Simulation summary

crystal & case & theory & remark & relative energy (wurtzite phase = 0) [meV per formula unit] \\
\hline
rock salt Zn0.67Mg0.33O with S on 8.33% of the anion sites & relaxed lattice parameters and positions (zero stress), one Zn32Mg16O44S4 SQS, no configurational averaging & DFT (LDA) & the same calculation in r2SCAN+rVV10 missed its lab check & 133.8 \\
zinc blende Al0.67Sc0.33N with Ca on 4.17% of the cation sites and Ti on 4.17% of the cation sites & stress-free, one quasi-random Al28Sc16Ti2Ca2N48 cell & HSE06 on r²SCAN+rVV10 geometries & not checked against measurements & 122.8 \\
Ge-doped layered hexagonal ZnO with charge-compensating cation vacancies (Ge on 2.08%, vacancies on 2.08% of cation sites), layers held flat & relaxed lattice parameters and positions (zero stress), one Zn46GeO48 SQS, no configurational averaging & r²SCAN+rVV10 & not checked against measurements & 92.2 \\
zinc blende AlN with Li on 12.5% of the cation sites and Hf on 25% of the cation sites & stress-free, one quasi-random Al30Hf12Li6N48 cell & r²SCAN+rVV10 & not checked against measurements & 150.9 \\
layered hexagonal Al0.67Sc0.33N with its layers held flat and P on 4.17% of the anion sites & relaxed lattice parameters and positions (zero stress), one Al32Sc16P2N46 SQS, no configurational averaging & DFT (LDA) & not checked against measurements & 99.7 \\
layered hexagonal AlN alloyed with Sr and Hf (4.17% and 4.17% of the cation sublattice, respectively), flat layers imposed & relaxed lattice parameters and positions (zero stress), one Al44Sr2Hf2N48 SQS, no configurational averaging & DFT (LDA) & not checked against measurements & 195.0 \\
ZnS with 50% cation-site Mg doping in the layered-hexagonal (h-BN-type) phase, layers held planar & relaxed lattice parameters and positions (zero stress), one Zn24Mg24S48 SQS, no configurational averaging & DFT (LDA) & not checked against measurements & 188.7 \\
Mg/Si co-doped rocksalt Al0.67Sc0.33N with 4.17% Mg and 4.17% Si on the cation sites & relaxed lattice parameters and positions (zero stress), one Al28Sc16Si2Mg2N48 SQS, no configurational averaging & r²SCAN+rVV10 & this method missed its lab check & 111.9 \\
B3-type GaN with Cr at 16.7% cation-site occupancy & relaxed lattice parameters and positions (zero stress), one Ga40Cr8N48 SQS, no configurational averaging & r²SCAN+rVV10 & not checked against measurements; a structure has almost no gap, so the k-mesh may be too coarse & -1.2 \\
Li/Ta co-doped zinc-blende AlN (12.5% Li and 12.5% Ta, as fractions of cation sites) & relaxed lattice parameters and positions (zero stress), one Al36Li6Ta6N48 SQS, no configurational averaging & DFT-r2SCAN & not checked against measurements & -12.2 \\
Sn-doped layered hexagonal ZnO with charge-compensating cation vacancies (Sn on 4.17%, vacancies on 4.17% of cation sites), layers held flat & relaxed lattice parameters and positions (zero stress), one Zn44Sn2O48 SQS, no configurational averaging & DFT-r2SCAN & not checked against measurements & 68.6 \\
rock salt Zn0.67Mg0.33O with Ga on 4.17% of the cation sites and compensating vacancies on 2.08% of the cation sites & stress-free, one quasi-random Zn29Mg16Ga2O48 cell & DFT-r2SCAN & the same calculation in r2SCAN+rVV10 missed its lab check & 38.1 \\